Calculated properties

orthorhombic La2OTeS (Ima2) / r2SCAN+D3(BJ) (remark: doubtful: it includes the strain energy of another functional's geometry) / mixing energy relative to La2OS2 and La2OTe2 in the Ibam structure 60.77 meV atom⁻¹